| Formula | Symmetry | Case | Functional | Result |
|---|---|---|---|---|
| InLa3Te6 | Cmc21 | - | r²SCAN | elastic shear modulus 17 GPa; Young modulus 44 GPa |
| V4Ni2O9 | P-3c1 | - | r2SCAN+rVV10 | bulk modulus K 219 GPa |
| arsenic monosulfide | Pbcn | - | r2SCAN+D4 | elastic shear modulus 15 GPa; Young modulus 37 GPa |
| ilmenite cobalt titanate | - | temperature: 300 | r²SCAN | r2SCAN BTE 4ph share of heat-carrying phonon scattering at T = 300 K 5.6 %; κ-weighted median phonon MFP (r2SCAN, BTE, 300 K) 49.3 nm |
| Ir6Sr4O19 | I23 | species: O2, start: crystal | GGA-PBEsol | reaction energy for O2 evolution 2.13 eV per molecule; mass of O2 liberated in step 1 per unit mass of starting material 1.3 % |
| Zn15Hf16WO48 | P1 | - | r²SCAN | calculated VBM–CBM gap 1.11 eV |
| PrAgSb2 | P4/nmm | (102) surface | r²SCAN | r2SCAN E_ads(H2, molecular) -0.15 eV |
| Ni2HfSi3 | I4/mmm | - | r²SCAN | formation energy from the elements -0.66 eV per atom |